DFT results

Sc2CoAl4Ge2 (space group I4/mmm), -2.4% biaxial strain in the (100) plane by HSE06 hybrid DFT -> calculated band gap E$_{g}$ 0.00 eV
trigonal gallium bismuth telluride Ga$_{2}$Bi$_{2}$Te$_{5}$ (space group P$\bar{3}$m1, trigonal) by HSE06 hybrid DFT -> calculated band gap E$_{g}$ 0.00 eV